Simulation summary

When PdAgS4 [P2/c] is calculated with r²SCAN, the E_f is -0.16 eV/atom.
When neutral v_Br in a sheet of ZrSHBr (48-atom simulation cell) is calculated with PBEsol (remark: doubtful), the electron affinity is 5.55 eV.
We ran r²SCAN on neutral v_Hf (20-fold site) in Hf₃Pd₂Al₇ intermetallic [C2/m] (36-atom simulation cell) and found that its density of states within about 0.4 eV of the Fermi energy is 0.357 states/eV per atom.
We ran HSE06 on neutral Cᵢ in WP₂ (tungsten phosphide) [C2/m] (36-atom simulation cell) and found that its density of states within about 0.4 eV of the Fermi energy is 0.199 states/eV per atom.
When a (111)-oriented surface of Cs₂UBr₆ (cesium uranium bromide) [Fm-3m] (d_slab = 19.1 Å) is calculated with PBEsol+SOC, the VBM depth below vacuum is 4.16 eV.
Measurements on CdAs2 (I4122) find a band gap of 1.0 eV (tetragonal). When CdAs₂ (cadmium arsenide) [I4₁22] is calculated with HSE06, the calculated largest spacing between adjacent energy levels near the Fermi level is 0.929 eV and the calculated E_gap (HOMO-LUMO) is 0.929 eV.
We ran optB88-vdW on Ta₄GaTe₄S₄ [F-43m] and found that its density of states within about 0.4 eV of the Fermi energy is 0.616 states/eV per atom.
When Ti₅Ru₄Cu intermetallic [P4/m] is calculated with PBEsol, the lowest ω_opt(Γ) (< 0 if imaginary) is 106.9 cm^-1.
When a (11-20)-oriented surface of LiHoSe₂ (lithium holmium selenide) [R-3m] (d_slab = 4.0 Å) is calculated with PBEsol, the magnetic moment per atom is 1.00 μB per atom.
When a (11-20)-oriented surface of CaZrO₃ (calcium zirconium oxide) [R3c] (d_slab = 11.3 Å) is calculated with r²SCAN, the surface energy per unit area is 1.36 J/m².
We ran MS-B86bl on TiW₄Si₁₀ (titanium tungsten silicide) [I4/mmm] (remark: doubtful: it includes the strain energy of another functional's geometry) and found that its E_f is -0.32 eV/atom.
When neutral Y_Zn (site 4 of 4) in YSc₃Zn₈ intermetallic [P3m1] (36-atom supercell, elemental reference states) is calculated with r²SCAN, the E_f is 1.66 eV.
We ran PBEsol on the (11-20) surface of Ti3InS6 [R-3] (5.8 Å film) and found that its density of states within about 0.2 eV of the Fermi energy is 0.567 states/eV per atom.
We ran HSE06 on Ag_Pt in ordered W₀.₅Mo₀.₅Pt [P4/mmm] (site fraction 1/16) and found that its density of states within about 0.4 eV of the Fermi energy is 0.507 states/eV per atom.
We ran HSE06 on δ-FeAl₃Si₂ [Pbcn] (remark: doubtful: it includes the strain energy of another functional's geometry) and found that its E_f is -0.05 eV/atom.
When neutral Oᵢ in HfTi₄MoN₆ (hafnium titanium molybdenum nitride) [C2/m] (36-atom simulation cell) is calculated with r²SCAN, the maximum atomic displacement in the host lattice is 0.445 Å.
We ran SG4 on the (10-11) surface of Ni3Ge2 [R-3m] (8.3 Å film) and found that its work function Φ is 4.52 eV.
We ran r²SCAN on a (100)-oriented surface of SrCa₂Zn₂ intermetallic [I4/mmm] (d_slab = 4.9 Å) and found that its work function Φ is 2.27 eV.
When a (010)-oriented film of Sr₄RhAg intermetallic (ca. 14 Å thick, in the ordered crystal's own setting) is calculated with HSEsol, the calculated bandgap is 0.00 eV.
We ran r²SCAN on a neutral Ru vacancy in Y4RuIr [C2/c] (24-atom cell, from the pure elements) and found that its E_f is 1.80 eV.
When a (100)-oriented surface of BaCrO₄ (barium chromium oxide) [I4₁/amd] (d_slab = 7.8 Å) is calculated with HSE06, the VBM depth below vacuum is 7.89 eV.
We ran SG4 on a (100)-oriented surface of Lu₂Te₃ (lutetium telluride) [Fddd] (d_slab = 8.4 Å) and found that its calculated bandgap is 0.98 eV.
We ran PBEsol on a (001)-oriented surface of ZrPdIn₂ intermetallic [Cmcm] (d_slab = 10.4 Å) and found that its density of states within about 0.2 eV of the Fermi energy is 0.650 states/eV per atom.
We ran HSE06 on a (100)-oriented film of NbPt₃ intermetallic (ca. 9 Å thick, outermost platinum exchanged for nickel) and found that its work function Φ is 4.33 eV.
We ran LDA on PtI2Br [C2/c] (remark: doubtful: the gap is so narrow that the bands may be crossed or inverted) and found that its calculated bandgap is 0.14 eV.
We ran HSE06 on a (100)-oriented surface of Fe₅Ga intermetallic [Cmmm] (d_slab = 5.9 Å) and found that its calculated bandgap is 0.00 eV.
When a (100)-oriented surface of PbB₂Se₄ [I422] (d_slab = 11.1 Å) is calculated with HISS+SOC, the calculated bandgap is 1.69 eV.
When Hg_Al in rhombohedral LaAlO₃ (site fraction 1/14) is calculated with LDA, the net magnetic moment of the simulation cell (spin only) is 0.999 Bohr magnetons and the highest spin moment of any atom is 0.231 Bohr magnetons.
When a (10-11)-oriented surface of Nb₆Mn₇ intermetallic [R-3m] (d_slab = 4.1 Å) is calculated with BEEF-vdW, the work function Φ is 3.93 eV.
When N_S in luzonite Cu₃AsS₄ (site fraction 1/16) is calculated with r2SCAN+SOC, the density of states within about 0.4 eV of the Fermi energy is 0.331 states/eV per atom.
When Pb_Sb in Hf₆GaSb₂ (hafnium gallium antimonide) [P-62m] (site fraction 1/6) is calculated with r²SCAN, the density of states within about 0.4 eV of the Fermi energy is 0.369 states/eV per atom.
We ran PBEsol on O_F (site 2 of 5) in BaAgF₅ (barium silver fluoride) [P-1] (site fraction 1/20) and found that its calculated E_gap (HOMO-LUMO) is 0.471 eV.